Simulation summary

crystal & symmetry & case & theory & remark & formation energy from the elements [eV per atom] \\
\hline
YNiZn3 & P21/m & - & PBEsol & - & -0.32 \\
Ag2Cu3 & I4/mmm & - & r2SCAN & - & 0.07 \\
Hf3P & Cmcm & - & r2SCAN & - & -0.85 \\
Mg3RhPt2 & P-3m1 & - & optPBE-vdW & doubtful: it includes the strain energy of another functional's geometry & -0.80 \\
ZrNb7Ni & Imm2 & - & PET-OMat-S (machine-learned potential) & - & 0.01 \\
Ti2Co & I4/mmm & - & PBEsol & - & -0.31 \\
LiBa3SrB3N6 & R-3m & - & PET-OMAD-S (machine-learned potential) & - & -1.07 \\
W2Pt4Ni3 & C2/m & - & r2SCAN-L & doubtful: it includes the strain energy of another functional's geometry & -0.21 \\
Ba3Sr2In4 & P-3m1 & - & optPBE-vdW & doubtful: it includes the strain energy of another functional's geometry & -0.42 \\
CdAt2 & P-3m1 & free-standing 2D crystal, 1 ML & TPSS & doubtful: it includes the strain energy of another functional's geometry & -0.65 \\
MgScPd5Pt & I212121 & - & MACE-MPA-0 (machine-learned potential) & - & -0.70 \\
Mn23C6 & Fm-3m & - & r2SCAN & doubtful: it includes the strain energy of another functional's geometry & 0.10 \\
Y3Ir2RhZn3 & P-62m & - & PBEsol & - & -0.67 \\
Mg3Hf2ZrNi3 & Amm2 & - & r2SCAN & - & -0.17 \\
BaIn2Ga2 & I4/mmm & - & MS-B86bl & doubtful: it includes the strain energy of another functional's geometry & -0.45 \\
LaRhAsF & P4/nmm & - & r2SCAN+SOC & - & -2.24 \\
Ca2Ni & Cmcm & - & LDA & doubtful: it includes the strain energy of another functional's geometry & -0.05 \\
potassium hexachloromanganate(IV) & Fm-3m & - & LDA & doubtful: it includes the strain energy of another functional's geometry & -1.58 \\
ZrTi2Se6 & C2/m & - & r2SCAN+D3(BJ)-ATM & - & -1.37 \\
Sc3AsTe & P21/m & - & r2SCAN & - & -1.19 \\
HfTiCoIn & P4mm & - & vdW-DF2 & doubtful: it includes the strain energy of another functional's geometry & -0.07 \\
Sc2MnCo2Al & C2/m & - & mBEEF & doubtful: it includes the strain energy of another functional's geometry & -0.36 \\
Ta2VO6 & P-31m & - & r2SCAN & - & -2.89 \\
Mg2Zn3S4Te & R3m & - & HSE06 & - & -1.03 \\